| formula | symmetry | case | theory | remark | reduction in lattice thermal conductivity at 300 K [%] | extra thermal resistivity at T = 300 K [m K/kW] |
|---|---|---|---|---|---|---|
| 4H-silicon carbide | P6_3mc, no. 186 | indium substitutional on carbon, polytype 4H, site C_h, q = -1, N_def = 1E20 cm^-3, carrier scattering excluded, direction-averaged | HSE06 (partly with r2SCAN force constants) + T-matrix and Boltzmann transport | the same calculation in r2SCAN missed its lab check on dopants that give free carriers; the defect's scattering is probably a little low; from a small supercell, whose images affect the defect strongly | 70 | 4.8 |
| β-gallia | - | silicon substitutional on gallium, 1 × 10²⁰ defects per cm³ on tetrahedral gallium sites, each of charge +1, excluding scattering by free electrons and holes, mean over crystal directions | HSE06 (partly with r2SCAN force constants) + T-matrix and Boltzmann transport | the same calculation in r2SCAN missed its lab check on dopants that give free carriers; the defect's scattering is probably a little low; probably a little high, from the phonon mesh | 11 | 7.3 |